{"formula": "monoclinic ordered Mg0.5Cd0.5Te0.25Se0.75", "sg": "Cm, no. 8", "xc": "r2SCAN+D3(BJ)-ATM", "remark": "doubtful: it includes the strain energy of another functional's geometry", "relative energy E_rel (reference: C2 ordering) [meV per atom]": 0.677}
{"formula": "monoclinic AuPSe2", "sg": "Pm, no. 6", "xc": "r2SCAN+rVV10", "remark": "doubtful: it includes the strain energy of another functional's geometry", "formation energy per atom [eV/atom]": -0.03}
{"formula": "DyCu2Si2", "sg": "I4/mmm", "case": "+2% uniaxial strain along [001], other dimensions held", "xc": "PBEsol", "average nearest-neighbor distance ⟨d_NN⟩ [Å]": 2.504, "shortest Cu nearest-neighbour distance [Å]": 2.381, "longest Cu–neighbour distance in the first coordination sphere [Å]": 2.381}
{"formula": "NbPd2Au", "sg": "R-3m", "case": "on the lattice of VPd2Au", "xc": "r2SCAN", "N(E) within ~0.2 eV of E_F [states/eV per atom]": 0.650, "avg. Fermi velocity v_F [10⁵ m/s]": 5.916, "shear modulus (VRH average) [GPa]": 61.21, "modulus of elasticity (Hill average) [GPa]": 169.7, "elastic stiffness c11 [GPa]": 336.9, "elastic stiffness c12 [GPa]": 228.0}
{"formula": "monoclinic YLiGa", "sg": "C2/m, no. 12", "xc": "PBEsol", "bulk modulus B [GPa]": 53}
{"formula": "rhombohedral VRu5ZrN7", "sg": "R3m, no. 160", "xc": "MACE-MPA-0 (machine-learned potential)", "volume [A^3/atom]": 10.9}
{"formula": "monoclinic ZnCdHg4S2Se4", "sg": "Cm, no. 8", "case": "(100) biaxial strain, ε = +1.5%", "xc": "PET-MAD-S 1.6 (machine-learned potential)", "volume [A^3/atom]": 27.4}
{"formula": "monoclinic ordered BCl0.5Br2.5", "sg": "Pm, no. 6", "xc": "HSE06+D3", "a-axis length [Å]": 6.584, "cell length c [Å]": 6.608, "volumetric mass density [g/cm³]": 2.789, "average nearest-neighbor distance ⟨d_NN⟩ [Å]": 1.853, "conventional-cell β [°]": 119.7, "shortest B nearest-neighbour distance [Å]": 1.728}